Ni$_{2}$Al$_{3}$ (space group P$\bar{3}$m1, no. 164), one I atom captured by the Al monovacancy, the lowest of the inequivalent Al sites, I next to 5 Ni and 6 Al by r2SCAN => d$_{min}$(I-Ni) 2.45 Å, d$_{min}$(I-Al) 2.90 Å, distance from I to the nearest ideal Al lattice site (vacant) 0.09 Å